Computed values

[TASK] (110) ordered LaAs0.5Sb0.5 surface [P4/mmm, #123], 12.6 Å thick film: electron affinity χ = 3.21 eV
[HSE06] (110) TaW2Mo8 surface [C2/m, #12], 8.3 Å thick film: work function Φ = 4.11 eV
[PBEsol] infinite-layer SrCuO2, molybdenum-for-strontium substitution (Mo_Sr), 1 of 8 replaced: average DOS within approximately ±0.4 eV of the Fermi level = 0.202 states/eV per atom, spin polarization near EF = 19.41 %
[SevenNet-0 (machine-learned potential)] Hf2ZrCoNi2Al3 [Amm2, #38]: isotropic shear modulus μ (Hill approximation) = 13.95 GPa, E_VRH = 40.31 GPa, ω_max(Γ) of the simulation cell = 303.5 cm^-1, ΔE_mix vs. P-62m Zr3CoNi2Al3 and P-62m Hf3CoNi2Al3 = -1.124 meV atom⁻¹, Hill-averaged Poisson ratio = 0.445, longitudinal wave velocity of the polycrystalline aggregate = 4.125 km s⁻¹
[LDA (VWN)] (10-10) Ta2Nb surface [P-3m1, #164], 12.0 Å thick film (remark: doubtful: it includes the strain energy of another functional's geometry): E_surf = 3.01 J m-2
[PET-MAD-S 1.6 (machine-learned potential)] Sr3In7Ga4 [P-1], Cd substituting for In (5-fold site), 1 in 14: substitution energy E_sub = 0.06 eV
[r2SCAN+D4] (100) La5GaSe4 surface [I4/m, #87], 19.2 Å thick film (remark: doubtful: it includes the strain energy of another functional's geometry): E_surf = 0.98 J m-2
[r2SCAN] Pb6Se5Te [Pmmm], neutral Pb vacancy (site 4 of 4), 24-atom cell: mean outward relaxation of the nearest neighbours around the defect = 0.068 Å, largest displacement of a host atom = 0.124 Å
[rVV10] BiTe2Br4 [P-1, #2]: E_f = -0.69 eV/atom
[HSE06] Ta3Ag2 [I4/mmm, #139]: theoretical energy gap = 0.00 eV
[r2SCAN] Ta6CoC3S6 [C2/m, #12], neutral carbon vacancy defect (Vac_C) (site 1 of 2), supercell size: 32 atoms, reference: pure elements: defect formation energy = 2.42 eV
[HSE06] ordered Hg0.6Zn0.4Te [F222, #22], arsenic-for-tellurium substitution (As_Te) (site 2 of 3), 1 of 15 replaced (remark: doubtful: it includes the strain energy of another functional's geometry): substitution energy E_sub = 1.33 eV
[r2SCAN] ordered AgCNTe0.5S0.5 [Pmn21, #31]: reciprocal of the direction-averaged inverse hole effective mass = 0.580 m_0, ΔE_mix vs. Pnnm AgCNS and Pnnm AgCNTe = 15.33 meV atom⁻¹
[PBEsol] Mg2TiSn [P4/mmm, #123], neutral nitrogen interstitial (N_i), supercell size: 32 atoms, reference: pure elements: defect formation energy = -2.37 eV
[HSE06] VW2 [I4/mmm, #139]: theoretical energy gap = 0.00 eV
[HISS] MgF2, (110) thin film, thickness of about 10 Å, with substitution of the outermost F by Cl: electron affinity χ = 2.94 eV